HfTaMn4 (P-3m1) was studied in r2SCAN, where its shortest Mn–Mn bond length equals 2.46 Å, its NN Ta–Mn separation equals 2.89 Å and its NN Hf–Mn separation equals 2.93 Å.

RbBaScSi3O9 (P2_1/c, monoclinic) was studied in r2SCAN shifted to the HSE06 gap, where its RI at 589 nm (12° from the c axis) equals 1.69, its principal refractive index at 589 nm (43° from a) equals 1.69 and its n (E ∥ b, λ = 589 nm) equals 1.71.

Tl4Te2Se5 (Cm, monoclinic) was studied in r2SCAN+rVV10, where its heat of formation equals -0.23 eV atom⁻¹.

Within r2SCAN+U, NiMnV4O12 (C2, monoclinic) is found to have a Ni atomic magnetic moment μ(Ni) of 1.70 Bohr magnetons and a Mn atomic magnetic moment μ(Mn) of 4.08 Bohr magnetons.